Simulation summary

At the HSE level, Mn on Ti's site in tetragonal SrTiO3 (I4/mcm) (charge -1, spin 2, about C1 symmetry, nucleus: Ti with 6 O at 1.83 to 2.04 Å, 3.91 Å from the atom with the most spin) (remark: hardly checked against measurements for such a metal; some of the distortion may be the host's own) shows a ⁴⁷Ti principal hyperfine coupling constant (smallest in magnitude) of -0.66 MHz, a principal value of A(⁴⁷Ti) with the second-largest magnitude of -0.68 MHz, a principal titanium-47 hyperfine parameter of greatest magnitude of -1.35 MHz and a core-polarization (CP) term of the ⁴⁷Ti contact hyperfine interaction of 0.34 MHz.
According to r²SCAN+rVV10//rev-vdW-DF2, SiH3SiHSiH3 adsorbed on the Si-terminated NbSi2(10-12) surface pre-covered by 9.1 Cl nm⁻² (A = 1.53 nm²) (remark: the same calculation in rev-vdW-DF2 missed its lab check on clean surfaces; the surface itself rearranges; the layer rearranges into a higher form than its reference, and a lower one may exist; the layer has a lower arrangement that the search missed; the search may have missed a lower arrangement of the layer; may include a further rebuilding of the surface) has a formation energy relative to SiH4(g) and H2(g) of 0.18 eV.
According to r²SCAN ΔSCF on r²SCAN+rVV10 geometries, a Cl atom (bonded to 2 Hf of the surface) of reacted SiCl4 (split into Cl3Si (on Hf and O) and Cl (on Hf)) on bare monoclinic HfO2(001) (coverage 0.95 per nm²) (remark: its lab check passed, but had no case like this; the surface is metastable, as it has a lower form; includes a rearrangement of the slab; other products may be lower) has a Cl 2p3/2 core-level binding energy (CLBE, from the surface's pre-adsorption vacuum level, aligned to one measured peak) of 204.72 eV.
According to HSE, a substitutional titanium impurity at the gallium site neighboring a substitutional zinc impurity at the gallium site (Ti(Ga)–Zn(Ga)) in β-gallia (charge +1, spin 1/2, on the Ga site with 4 O at a mean 1.84 Å and the Ga site with 6 O at a mean 2.00 Å, about C1 symmetry, nucleus: O with 3 Ga at 1.87 to 2.01 Å, 2.43 Å from the atom with the most spin) has a site-projected net spin of p character (PAW sphere) of 0.192 electrons.
At the r²SCAN on HSE06 geometries level, C on Al's site next to Mg on Al's site in alpha-Al2O3 (R-3c) (charge +1, spin 1/2, about C1 symmetry, nucleus: O with 4 Al at 1.84 to 1.98 Å, 2.61 Å from the atom with the most spin) shows an oxygen-17 quadrupole coupling constant (QCC) of 2.08 MHz and an atomic spin population (Voronoi partitioning) of 0.024 electrons.
At the HSE level, a substitutional oxygen impurity at the nitrogen site neighboring a substitutional yttrium impurity at the aluminum site (O(N)–Y(Al)) in aluminum nitride (charge 0, spin 1/2, about C1 symmetry, nucleus: Al with 4 N at 1.86 to 1.90 Å, 3.09 Å from the atom with the most spin) (remark: this charge is never the stable one) shows an atomic spin population (Voronoi partitioning) of 0.014 electrons, a s-orbital spin population in the atom's PAW sphere of 0.004 electrons, a site-projected net spin of p character (PAW sphere) of 0.004 electrons and a d contribution to the site's PAW-sphere spin magnetisation of 0.001 electrons.
According to DD-r²SCAN, a substitutional magnesium impurity at the silicon site neighboring a hydrogen interstitial defect (Mg(Si)–H(i)) in β-silicon nitride (spin-polarized, total moment 1 μB at charge state -2 and 0 μB at charge state -3) (remark: one charge is never the lowest (negative U); it has rearranged away from the named sites; the pair isn't bound at some charges) has a total mass-weighted distortion ΔQ (-2/-3) of 3.06 amu^½ Å and a peak atomic displacement for the -2/-3 charge-state pair of 0.74 Å.
According to rev-vdW-DF2, gaseous Pb(C11H21Si2)2 (C11H21Si2 has SMILES C[Si](C)(C)c1cc[c-]([Si](C)(C)C)c1) (from the crystal with space group P21/c, 4 formula units per primitive cell) has a dipole moment of 0.41 D and an average lead–carbon bond length of 2.786 Å.
At the rev-vdW-DF2 on r²SCAN+rVV10 geometries level, the reaction Si-O + H2S → Si-SH + H-O of one molecule with one Si-O bond in organosilicate glass (SiCOH) with 25% of its bridges as Si-CH2-Si (Si32C16O48H32 model) (average of 3 typical bonds) (remark: barely checked against measurements; the glass is a bond-switching model; probably about 0.2 eV too low, to judge by coupled cluster on molecules; at some sites the attacked bond doesn't fully break) shows a transition-state energy relative to the gas-phase molecule and pristine glass of 2.11 eV and a reaction barrier measured from the molecule's most stable state beside the bond of 2.33 eV.
At the r²SCAN level, diffusion of the interstitial O along the coincidence interface of Al3Sc(111) with Si-terminated 3C-SiC(111) (4:13 coincidence cell, rotation angle 13.9°, SiC strained by 4.1% and 4.1%) (remark: this method missed its lab check; an idealized interface) shows an E_segr vs the same defect in bulk Al3Sc (<0 = bound) of -1.56 eV.
At the r²SCAN level, Si on As's site at the Al core of the 90° Shockley partial in AlAs (F-43m) (Burgers vector 1/6⟨112⟩, line along ⟨110⟩, glide plane (111), core structure: glide set, with the double-period reconstruction, one defect per 16.1 Å of line) (remark: not checked against measurements) shows a charge transition level ε(0/-1) in the bulk, relative to the VBM of 0.19 eV.
According to r²SCAN, a substitutional titanium impurity at the boron site (Ti(B)) in cubic boron arsenide (charge state -1, 2 unpaired electrons, off-site Ti resembling a vacancy-interstitial pair) has a distance r(Ti–As) to the 7th nearest As (counting atoms neighbouring Ti or its site before relaxation) of 3.95 Å and a stretching constant k(Ti–As) for the 7th nearest As among atoms neighboring Ti or its starting site of 0.5 eV/Å².